| Crystal | Symmetry | Case | Functional | E_vac − EF [eV] |
|---|---|---|---|---|
| trigonal Rh₃Sn₂ | #164 | (112̄2) facet | r2SCAN | 4.5 |
| MgGe2Te4 | R-3m | (0001) surface | r²SCAN+rVV10 | 5.2 |
| tetragonal Sc₄AgAlSi₄ | #83 | (100) facet | r2SCAN | 4.0 |
| tetragonal BaPt₄Ge₂ | #136 | (100) facet | r²SCAN+rVV10 | 2.5 |
| ZrGa2-type TiAl₂ | - | (131) facet | r2SCAN | 4.5 |
| orthorhombic TiCuGe | #62 | (210) facet | r2SCAN | 4.6 |
| orthorhombic Zr₂SeS₂ | #70 | (111) facet | r2SCAN | 4.6 |
| orthorhombic NbRhTe₅ | #63 | (010) facet | r²SCAN+rVV10 | 5.1 |
| orthorhombic NbMoBC | #63 | (111) facet | r2SCAN | 4.2 |
| Heusler Ni₂TiSn | - | (331) facet, spin polarisation off | r2SCAN | 4.5 |
| orthorhombic chrome carbide | #63 | (130) facet, spin polarisation off | r²SCAN+rVV10 | 4.6 |
| monoclinic MoGeAs | #12 | (203̄) facet | r2SCAN | 4.8 |